Calculated properties

a Ga₂S₃(11-20) slab (R-3c, #167) (12.4-Å-thick slab) was studied in PW91, where its E_vac − E_CBM equals 5.3 eV.